DFT results

Crystal  Space group  Case  Theory  Remark  Result
gold  Fm-3m  -1.5% biaxial strain in the (111) plane  N12  -  ρλ perpendicular to the c-axis 8.359 10⁻¹⁶ Ω m²; ρλ along the c-axis 8.563 10⁻¹⁶ Ω m²; average of the two in-plane principal stresses (tension taken as positive) -2.836 GPa
Ba4Si3O10  I4/mmm  -  PBEsol  -  lowest q = 0 optical phonon frequency ν_opt (minus sign if imaginary) -103.4 cm-1
MgZn5S2Se4  Cm  -  PBEsol  -  volume per atom 21.9 Å3/atom
In7P5Sb2  R3m  -  PET-MAD-S 1.6 (machine-learned potential)  -  formation energy per atom -0.29 eV per atom
ordered Cd0.2Zn0.8Te  P3m1  +2% biaxial strain in the (0001) plane  PBEsol  -  strain energy per atom 6.653 meV per atom; average of the two in-plane principal stresses (tension taken as positive) 1.778 GPa
CdSiF6  R-3  +2% biaxial strain in the (10-10) plane  HSE06  -  volume per atom 13.8 Å3/atom
Mg2Si3  Pnnm  -  r²SCAN  doubtful  electronic density of states near the Fermi level (within about 0.2 eV) 0.431 states/eV per atom
alpha-lithium oxide  -  -4.5% biaxial strain in the (110) plane  r²SCAN  -  strain energy per atom 25.80 meV per atom; average of the two in-plane principal stresses (tension taken as positive) -11.71 GPa